Simulation summary

orthorhombic HfZrO4 (Cmmm), Pb at the Zr position / r2SCAN with HSE06 band edges / maximum stable charge state, q_max 0.00 e / minimum stable charge q_min -2 e
cubic Y2O3, Ag at the Y position, lattice site of multiplicity 8 and Wyckoff letter a, bonded to 6 O, bond lengths averaging 2.28 Å / r2SCAN with HSE06 band edges / maximum stable charge state, q_max 2 e / minimum stable charge q_min -2 e
h-BN, O at the N position / r2SCAN+rVV10 with HSE06 band edges (remark: this method missed its lab check) / maximum stable charge state, q_max 1 e / minimum stable charge q_min -1 e
2H-MoSe2 (P6_3/mmc), Zn at the Mo position / DD-RSH-CAM (remark: a charge may not be stable) / maximum stable charge state, q_max 1 e